Ag3Sb (Pmmn), (100) surface, 9.6 Å film; PBE+D3(BJ); average DOS within approximately ±0.2 eV of the Fermi level: 0.223 states/eV per atom
YLiSi (#189), (10-10)-oriented surface, film 18.0 angstroms in thickness; optB88-vdW (remark: doubtful); average DOS within approximately ±0.2 eV of the Fermi level: 0.086 states/eV per atom
anti-rutile dititanium nitride, (001)-oriented surface, film 7.5 angstroms in thickness; revPBE; average DOS within approximately ±0.2 eV of the Fermi level: 0.935 states/eV per atom
TiAlC2 (#166), (10-10)-oriented surface, film 3.6 angstroms in thickness; LDA; average DOS within approximately ±0.2 eV of the Fermi level: 0.415 states/eV per atom
Cd2SSe (#129), (100)-oriented surface, film 6.0 angstroms in thickness; PBEsol; average DOS within approximately ±0.2 eV of the Fermi level: 0.298 states/eV per atom
MoO2, (100) film, about 9 Å thick; PW91; average DOS within approximately ±0.2 eV of the Fermi level: 0.722 states/eV per atom; electron spin polarization in an energy window around E_F: -10.61 %; maximum site-projected spin moment: 1.407 μB
VSSe (P3m1), sheet, 3 layers; PBE+D3(BJ); average DOS within approximately ±0.2 eV of the Fermi level: 0.801 states/eV per atom
theta-tantalum mononitride, (11-20)-oriented surface, film 4.4 angstroms in thickness; r2SCAN; average DOS within approximately ±0.2 eV of the Fermi level: 1.010 states/eV per atom
AgIn (#12), (100)-oriented surface, film 9.6 angstroms in thickness; optB88-vdW; average DOS within approximately ±0.2 eV of the Fermi level: 0.397 states/eV per atom
Li2AgGe (#225); LDA; average DOS within approximately ±0.2 eV of the Fermi level: 0.291 states/eV per atom; avg. Fermi velocity v_F: 10.14 10⁵ m/s
Lu2Pd2In, (100) film, about 8 Å thick (on the ordered crystal's own axes), with Hf for the outermost Lu; PBEsol (remark: doubtful); average DOS within approximately ±0.2 eV of the Fermi level: 0.836 states/eV per atom
RuAs (Pnma), (001) surface, 9.5 Å film; PBEsol; average DOS within approximately ±0.2 eV of the Fermi level: 0.671 states/eV per atom
Tl2WCl6 (#225), (110)-oriented surface, film 7.1 angstroms in thickness; PBEsol; average DOS within approximately ±0.2 eV of the Fermi level: 1.253 states/eV per atom
PtCu4 (#166), (10-11)-oriented surface, film 6.8 angstroms in thickness; r2SCAN (remark: doubtful: the k-mesh, or the interpolation on it, may be too coarse); average DOS within approximately ±0.2 eV of the Fermi level: 0.380 states/eV per atom
MnFe2CoNi2 (P2/m), (001) surface, 6.1 Å film; LDA (VWN); average DOS within approximately ±0.2 eV of the Fermi level: 0.896 states/eV per atom; maximum site-projected spin moment: 3.029 μB
fluorite-type cobalt disilicide, (111)-oriented surface, film 15.3 angstroms in thickness; PBE; average DOS within approximately ±0.2 eV of the Fermi level: 0.460 states/eV per atom